Calculated properties

With r2SCAN+rVV10, we obtain for RbKGeBr4 in I4mm a number of electrons in occupied 4p states per Rb atom of 6.0, a VBM-referenced center of mass of the occupied Rb 4p partial DOS of -11.19 eV, a number of electrons in occupied 3p states per K atom of 6.0, a VBM-referenced center of mass of the occupied K 3p partial DOS of -14.19 eV, a number of electrons in occupied 4s states per Ge atom of 1.9 and a VBM-referenced center of mass of the occupied Ge 4s partial DOS of -7.09 eV.

With r2SCAN with spin–orbit coupling, we obtain for Sb2O2BrCl in P4mm a r2SCAN gap with SOC of 1.88 eV.

With r²SCAN, we obtain for Hf4MnRu3 in P4/mmm a ħω_p of 4.56 eV, a Fermi velocity v_F (rms) of 5.70 ×10⁵ m/s, an interconnect figure of merit ρλ of 16.3 ×10⁻¹⁶ Ω m², a lowest plasma frequency ω_p of 4.15 eV, a maximum plasma frequency of 4.76 eV and a ρλ product along the best axis of 14.6 ×10⁻¹⁶ Ω m².

With r2SCAN+rVV10, we obtain for GaSeCl in No. 58 a hole effective mass along b of 1.3 m_0, a c-axis hole mass m_h,c of 3.5 m_0 and an a-axis hole effective mass of 3.7 m_0.

Calculations on Ni2Co5Fe in No. 139 with r²SCAN yield an iron site moment of 2.90 μ_B and a nickel site moment of 0.78 μ_B.

Calculations on BiPd4La2Sb3 in No. 115 with HSE06 yield a theoretical band gap of 0.0 eV.

Calculations on SrSn4Te6 in P1 with r2SCAN with spin–orbit coupling yield a spin splitting ΔE_VB of 83 meV and a conduction-band spin splitting Δ_c of 70 meV.

Calculations on Sn4Au3CaBa2 in No. 115 with r²SCAN yield an average Ba Bader charge of 1.29 e, an average Ca Bader charge of 1.36 e, an average Au Bader charge of -1.08 e and an average Sn Bader charge of -0.18 e.

Calculations on Au6Pd2Mn in No. 12 with r²SCAN yield a logarithmic volume derivative of the magnetic moment of 0.19 and a modulus of hydrostatic compression of 154 GPa.

With r2SCAN+rVV10, we obtain for Bi3Y5 in No. 62 a number of electrons in occupied 4d states per Y atom of 2.1, an Y 4d-band center vs. E_F (occupied states) of -1.85 eV, a number of electrons in occupied 6s states per Bi atom of 1.6, a Bi 6s-band center vs. E_F (occupied states) of -11.47 eV, a number of electrons in occupied 6p states per Bi atom of 3.8 and a Bi 6p-band center vs. E_F (occupied states) of -3.08 eV.

Calculations on Sn2Ag3Ba in No. 12 with r²SCAN yield an average Ba Bader charge of 1.28 e, an average Ag Bader charge of -0.28 e and an average Sn Bader charge of -0.22 e.

Calculations on Cu2KAsS3 in No. 2 with HSE06 yield a theoretical band gap of 2.2 eV.

With r2SCAN+rVV10, we obtain for C7H7BO3 in No. 15 a convex hull distance ΔE_hull of 212 meV per atom, a cohesion energy of 5.23 eV atom⁻¹ and a ρ_calc of 1.48 g/cm³.

With r²SCAN, we obtain for Al3PdZr3Si2 in No. 189 an average imaginary part of the interband relative permittivity (800–2500 nm) of 32.

With r²SCAN, we obtain for AuPdZr2 in No. 26 a d_NN(Zr–Pd) of 2.77 angstrom and a d_NN(Pd–Au) of 2.84 angstrom.

Calculations on ZrLi2As2 in No. 164 with r²SCAN yield a position of the reflectivity dip of 450 nm and a reflectivity at the dip of 24 %.